Task: estimate the WC result for rhombohedral Au5Sb (space group R32) (-0.8% (0001) biaxial strain).
Answer: density of states N(E) averaged over approximately EF ± 0.2 eV 0.319 states/eV per atom